DFT results

We ran HISS on Ge_Si in the vicinity of the SiO₂/Si₃N₄ heterointerface (0.9 Å into the amorphous SiO2 from interface 2, at a site bonded to 1 N + 3 O, Fermi level at the VBM of amorphous Si3N4, against Ge and Si) (remark: one site in one model; not checked against measurements) and found that its formation energy of the defect with charge q = 0 is 3.51 eV, its formation energy of the defect with charge q = -1 is 7.47 eV and its formation energy of the defect with charge q = -2 is 11.16 eV.
When aqueous dissociation ([La(C₂H₇O₇P₂)(H₂O)₇]^2+ = [La(C₂H₆O₇P₂)(H₂O)₆]^+ + H₂O + H^+) (ligand, in any protonation state: 1-hydroxyethane-1,1-diphosphonate) is calculated with LC-ωPBE-D3(BJ)/SMD//B3LYP-D4 with no outer waters and a literature proton hydration energy (remark: the same calculation in ωB97M-V/SMD missed its lab check; the method's mean absolute error on like measurements is 4.1 log units), the acid dissociation constant (pKa) at 25 °C is -0.5.
When the reaction Rh(Me-amd)(CO)2* → Rh(Me-amd)(CO)* + CO* on Rh(111) precovered with 1.9 Me-amd per nm² (1.57 nm² cell, Me-amd: N,N'-dimethylacetamidinate) is calculated with optB88-vdW//rev-vdW-DF2 (remark: the same calculation in rev-vdW-DF2 missed its lab check on clean surfaces' barriers), the activation barrier relative to the adsorbed reactant is 0.32 eV and the transition-state energy referenced to the vapour-phase reactant is -3.12 eV.
We ran rev-vdW-DF2 on the band of the Si-N stretch of NH2 bonded to Hf and Si (4 modes per cell) at the reacting site after the step N-HfCl3* + N2H4 → N-HfCl2(NHNH2)* + HCl (earlier: HfCl4 binds at N-H and loses Cl as HCl) on β-Si₃N₄(0001) with NH₂ and NH coverages of 6.0 and 6.0 nm⁻² (1.5 nm² supercell) (remark: such values missed their lab check in r2SCAN+rVV10; the product may have lower forms) and found that its harmonic band position averaged over modes with intensities as weights is 776 cm⁻¹.